First-principles data

## gaseous InClBr2, name: dibromochloroindium
binary-encounter-Bethe (BEB) theory on G0W0 levels//ωB97X-D3(BJ) results
remark: not checked against measurements
electron energy at the peak of the ionization cross section: 66 eV

## cubic Y2O3 (Ia-3), Sc dopant on an Y site, in its lowest form at each charge
HSE06 hybrid DFT results
remark: the supercell may bias an open shell's anisotropy; not checked against measurements
lowest principal value of the elastic dipole (positive if it expands the crystal) (charge -1, Fermi level at the valence band top): -6.1 eV
middle principal value of the elastic dipole (positive if it expands the crystal) (charge -1, Fermi level at the valence band top): -4.2 eV
highest principal value of the elastic dipole (positive if it expands the crystal) (charge -1, Fermi level at the valence band top): -1.9 eV

## gaseous AlMe2(OCH2CF3), name: dimethyl(2,2,2-trifluoroethoxo)aluminium
binary-encounter-Bethe (BEB) theory on G0W0 levels//ωB97X-D3(BJ) results
remark: not checked against measurements
electron energy at the peak of the ionization cross section: 86 eV

## Si–N bond cleavage in the silicon nitride cluster model Si(NHSiH3)(NH2)2-NH2 by HF with H3PO4 in aqueous solution, 3 further explicit waters, etchant at 1 mol/L, its parts already together, associative path
LC-ωPBE-D3(BJ)/SMD//B3LYP-D4 results
remark: this method missed its lab check; the change with temperature is unreliable; ωB97M-V's Si-N barriers are far below those from measured etch rates
log10 of the Eyring rate per bond in s⁻¹ (80 °C, 1 mol/L of preassociated etchant): 0.3
log10 of the Eyring rate per bond in s⁻¹ (160 °C, 1 mol/L of preassociated etchant): 2.8

## luzonite-type Ga0.75Al0.25As, Hf dopant on a Ga site, an ordered alloy
r2SCAN meta-GGA results
Bader charge of the Hf atom (defect charge +1): 1.85 e
Bader charge of the Hf atom (defect charge 0): 1.66 e

## bimolecular gas-phase insertion step SiCl2 + Si(CH3)4 → CH3Si(CH3)2SiCl2CH3
CCSD(T)//ωB97X-D3(BJ) results
reaction enthalpy at 298 K: -152.9 kJ/mol

## bare β-Si3N4(0001), surface Si atom (bonded to 3 N, and to N of the adsorbate; 0.2 Å below the adsorbate-free surface's top heavy atom; one of 2 alike) beside intact adsorbed HfCp(NMe2)3, coverage 0.67 per nm²
r2SCAN+rVV10 results
remark: the surface is metastable, as it has a lower form; partly dissociated, with a bond stretched by over 18%; at best metastable, as a reacted form is lower
shortest bond length Si-N: 1.67 Å
longest bond length Si-N: 1.80 Å
bond length Si-N (to the adsorbate): 1.81 Å

## clean Ge(100)-p(2×2) with buckled dimers, C atom (bonded to H, 2 C and Mg; C-C 1.42 Å, C-Mg 2.33 Å; one of 5 alike) of intact adsorbed MgCp2, coverage 0.78 per nm²
r2SCAN ΔSCF on r2SCAN+rVV10 geometries results
remark: not checked against measurements; partly dissociated, with a bond stretched by over 18%
core-level C 1s binding-energy shift (relative to C bonded to H, 2 C and Mg in gaseous MgCp2): -0.73 eV
initial-state part of the C 1s shift (relative to C bonded to H, 2 C and Mg in gaseous MgCp2): 0.58 eV
final-state (screening) part of the C 1s shift (relative to C bonded to H, 2 C and Mg in gaseous MgCp2): -1.31 eV

## WSi2 (I4/mmm), Fe diffusing by the vacancy mechanism, on W's site, paired with a vacancy of W
r2SCAN meta-GGA results
remark: not checked against measurements; an upper bound; activation energies built on it missed their lab check
migration barrier (within the (001) plane): 7.14 eV
upper bound on the migration barrier (in all three dimensions): 8.00 eV
top of the highest hop in which the guest moves (above the lowest guest-vacancy pair): 5.51 eV

## HfS2, P-3m1 phase, with 5.56% of S replaced by Cl (1.7 × 10^21 cm^-3), bulk layered crystal, periodic array of neutral dopants, at the undoped r2SCAN+rVV10 lattice, no spin-orbit coupling
HSE06 on r2SCAN+rVV10 geometries results
remark: not checked against measurements
dopant scattering potential for electrons (rms matrix element times cell volume, between states 0.76 Å⁻¹ apart and 0.17 eV from the band edge): 20 eV Å³

## Al(CH3)2Cl adsorbed on Al-terminated RuAl(100) precovered with 3.1 (Cp) per nm², 1.61 nm² cell
optB88-vdW//rev-vdW-DF2 results
remark: the same calculation in rev-vdW-DF2 missed its lab check on clean surfaces
adsorption energy (negative if bound): -0.99 eV

## rock-salt MgO, native O interstitial, charge -2, Td symmetry, local vibrational mode: the only one, 3-fold degenerate
r2SCAN meta-GGA results
remark: its lab check passed, but had no case like this
isotope shift of the harmonic wavenumber (¹⁸O in place of ¹⁶O at the defect's O): -29.2 cm-1

## Al3Sc (Pm-3m), randomly distributed W_Al substitutional defects, 2.9 per 100 lattice sites, or 4% of the Al sites
DFT (PBEsol) results
typical distance from W to the nearest W: 5.10 Å
typical distance from W to the nearest Sc: 2.88 Å
typical distance from W to the nearest Al: 2.77 Å
typical distance from Sc to the nearest Sc: 4.05 Å
typical distance from Sc to the nearest Al: 2.86 Å
typical distance from Al to the nearest Al: 2.86 Å

## c(4×4)β reconstruction of clean GaAs(001), reaction H2Se(g) → SeH* + H* (dissociative adsorption) at the two atoms of one dimer (bare As and bare As), the dimer is the middle one of its block, 1.28 nm² cell
HSE06-D3(BJ)//r2SCAN+rVV10 results
remark: r2SCAN+rVV10 missed its lab check on barriers
activation barrier (from the adsorbed state): 1.12 eV
transition-state energy (relative to the separated reactants): 0.79 eV
reverse barrier: 0.27 eV
overall barrier (largest rise from any state to a later one): 1.12 eV

## Si2N2O (Cmc21), interstitial Cr, in the lowest form on its migration path
HSE06 hybrid DFT results
remark: the supercell may bias an open shell's anisotropy; not checked against measurements
lowest principal value of the elastic dipole (positive if it expands the crystal) (charge +1, Fermi level at the valence band top): -2.5 eV
middle principal value of the elastic dipole (positive if it expands the crystal) (charge +1, Fermi level at the valence band top): -2.0 eV
highest principal value of the elastic dipole (positive if it expands the crystal) (charge +1, Fermi level at the valence band top): -0.8 eV

## (1-102) face of alpha-phase Al2O3, hydroxylated to 4.1 terminally bound and 4.1 bridge-bonded OH per nm², C atom (bonded to 3 H and C) of intact adsorbed EtOH, coverage 0.82 per nm²
HSE06 ΔSCF on r2SCAN+rVV10 geometries results
core-level C 1s binding energy (from the vacuum level of the adsorbate-free surface, calibrated to one measured line): 290.35 eV